{"compound": "GaInSc2Si4O14", "space_group": "No. 5", "method": "HSEsol", "remark": "doubtful: it includes the strain energy of another functional's geometry", "energy of mixing from ScInSi2O7 and ScGaSi2O7 in the C2 structure [meV/atom]": 7.501}